DFT results

Compound & Symmetry & System & Method & Remark & Result \\
\hline
platinum iridium silicide (Pt3IrSi4) & Pm, no. 6 & +3% biaxial strain in the (001) plane, other dimensions held & MACE-MPA-0 (machine-learned potential) & - & strain energy E_s 32.95 meV/atom; average in-plane stress (tensile positive) 10.61 GPa \\
GeSb2Te4 & - & atomically thin sheet, +3% biaxial strain in its plane & DFT-PBE & - & strain energy E_s 12.11 meV/atom; average in-plane stress (tensile positive) 2.855 N/m \\
MoSSe & - & atomically thin sheet, +1.5% biaxial strain in its plane & SCAN & - & strain energy E_s 6.597 meV/atom; average in-plane stress (tensile positive) 2.211 N/m \\
nickel oxide (NiO) & R-3m, no. 166 & +3% biaxial strain in the (0001) plane, other dimensions held & PET-OMat-S (machine-learned potential) & - & strain energy E_s 21.66 meV/atom; average in-plane stress (tensile positive) 11.62 GPa \\
copper selenide (Cu3Se2) & P-42_1m, no. 113 & +2.25% biaxial strain in the (001) plane, other dimensions held & PET-OMat-S (machine-learned potential) & - & strain energy E_s 8.795 meV/atom; average in-plane stress (tensile positive) 3.356 GPa \\
tungsten molybdenum oxide (W2MoO9) & Cmmm, no. 65 & -3% biaxial strain in the (100) plane & DFT-PBEsol & - & strain energy E_s 45.17 meV/atom; average in-plane stress (tensile positive) -16.80 GPa \\
MnFe2Co8Ni & Cmm2 & -1.2% biaxial strain in the (001) plane & MEAM (force field) & - & strain energy E_s 2.430 meV/atom; average in-plane stress (tensile positive) -2.938 GPa \\
SnGeSi10 & Cm, no. 8 & +2.4% biaxial strain in the (001) plane & SevenNet-0 (machine-learned potential) & - & strain energy E_s 10.83 meV/atom; average in-plane stress (tensile positive) 3.232 GPa \\
hafnium tungsten nitride (HfWN2) & P-6m2, no. 187 & +4.5% shear strain between [0001] and [11-20] & MACE-MPA-0 (machine-learned potential) & - & strain energy E_s 5.631 meV/atom; τ 3.745 GPa \\
Na2Mg3P2S & P4/mmm, no. 123 & -2.4% biaxial strain in the (001) plane, other dimensions held & SevenNet-0 (machine-learned potential) & - & strain energy E_s 10.59 meV/atom; average in-plane stress (tensile positive) -3.866 GPa \\
Si-III & - & +2% biaxial strain in the (001) plane, other dimensions held & EDIP (force field) & - & strain energy E_s 11.88 meV/atom; average in-plane stress (tensile positive) 5.038 GPa \\
ordered Cd0.5Zn0.5Te & R3m, no. 160 & +2% biaxial strain in the (0001) plane & PET-OMat-S (machine-learned potential) & - & strain energy E_s 5.783 meV/atom; average in-plane stress (tensile positive) 1.369 GPa \\
lead titanium oxide (Pb9TiO11) & P4, no. 75 & -2.25% biaxial strain in the (001) plane & PET-OMat-S+D3(BJ) (machine-learned potential) & - & strain energy E_s 5.632 meV/atom; average in-plane stress (tensile positive) -2.270 GPa \\
intermetallic LiBaBi & P-62m, no. 189 & +1% uniaxial strain along [0001] & PBE+D3 & - & strain energy E_s 0.482 meV/atom; uniaxial normal stress (compression negative) 0.454 GPa \\
intermetallic Ni3Au & R-3m, no. 166 & +0.75% shear strain between [1-100] and [11-20] & EAM (force field) & - & strain energy E_s 0.099 meV/atom; τ 0.332 GPa \\
Cd2PCl & - & atomically thin sheet, +2.4% uniaxial strain in its plane, at right angles to a shortest lattice vector, other dimensions held & DFT-PBE & - & strain energy E_s 2.450 meV/atom; σ_2D (uniaxial, tensile positive) 1.017 N/m \\
rock-salt TiN & Fm-3m & -2% biaxial strain in the (110) plane & GFN1-xTB (tight binding) & - & strain energy E_s 8.805 meV/atom; average in-plane stress (tensile positive) -8.049 GPa \\
intermetallic MnFe2Pd2Ni7 & P4mm, no. 99 & +1% biaxial strain in the (001) plane & PET-OMat-S (machine-learned potential) & - & strain energy E_s 1.504 meV/atom; average in-plane stress (tensile positive) 1.972 GPa \\
CoNi2Si6 & P-3m1 & +2.4% uniaxial strain along [0001] & SevenNet-0 (machine-learned potential) & - & strain energy E_s 1.691 meV/atom; uniaxial normal stress (compression negative) 1.817 GPa \\
tin zinc oxide (Sn3ZnO4) & Pmm2, no. 25 & -1.5% biaxial strain in the (001) plane & PBE+D3(BJ) & - & strain energy E_s 4.133 meV/atom; average in-plane stress (tensile positive) -2.390 GPa \\
barium lithium scandium oxide (Ba2LiScO4) & P4/mmm, no. 123 & -1% biaxial strain in the (001) plane & MACE-MPA-0 (machine-learned potential) & - & strain energy E_s 1.966 meV/atom; average in-plane stress (tensile positive) -1.828 GPa \\
intermetallic LiRh3 & Imm2, no. 44 & -1.6% biaxial strain in the (100) plane & PET-MAD-S 1.6 (machine-learned potential) & - & strain energy E_s 6.997 meV/atom; average in-plane stress (tensile positive) -5.353 GPa \\
iron aluminum fluoride (FeAl2F9) & P-3m1, no. 164 & +2% biaxial strain in the (0001) plane & DFT-PBE & doubtful & strain energy E_s 4.620 meV/atom \\
HfTi8 & Amm2 & +1% biaxial strain in the (001) plane & PET-MAD-S 1.6 (machine-learned potential) & - & strain energy E_s 2.317 meV/atom; average in-plane stress (tensile positive) 2.069 GPa \\
Al2Ga4P5As & Cm, no. 8 & -1% biaxial strain in the (001) plane & GFN1-xTB (tight binding) & - & strain energy E_s 1.669 meV/atom; average in-plane stress (tensile positive) -1.242 GPa \\
Hg3Zn5S8 & P3m1 & +2% biaxial strain in the (0001) plane & AM05 & - & strain energy E_s 5.635 meV/atom; average in-plane stress (tensile positive) 2.012 GPa \\
wurtzite AlSb & - & +2% biaxial strain in the (10-10) plane & PET-OMat-S (machine-learned potential) & - & strain energy E_s 7.155 meV/atom; average in-plane stress (tensile positive) 1.841 GPa \\
ordered Ge0.5Si2.5N4 & Pm, no. 6 & -4.5% biaxial strain in the (001) plane, other dimensions held & PET-MAD-S 1.6 (machine-learned potential) & - & strain energy E_s 80.77 meV/atom; average in-plane stress (tensile positive) -29.31 GPa \\
ordered Hf0.5Zr0.5Se2 & P-3m1, no. 164 & +1.2% shear strain between [1-100] and [11-20] & PET-OMAD-S+D3(BJ) (machine-learned potential) & - & strain energy E_s 0.390 meV/atom; τ 0.485 GPa \\
alpha-LiAlO2 & R-3m & -1.5% uniaxial strain along [0001] & DFT-PBEsol & - & strain energy E_s 1.335 meV/atom; uniaxial normal stress (compression negative) -3.635 GPa \\
lead zirconium niobium oxide (Pb3ZrNb2O9) & Cmmm, no. 65 & +2.4% biaxial strain in the (001) plane, other dimensions held & PET-OMat-S (machine-learned potential) & - & strain energy E_s 18.69 meV/atom; average in-plane stress (tensile positive) 8.213 GPa \\
ordered Ga0.75Al0.25P & Pmm2, no. 25 & -1% uniaxial strain along [001] & PET-OMat-S (machine-learned potential) & - & strain energy E_s 0.593 meV/atom; uniaxial normal stress (compression negative) -0.888 GPa \\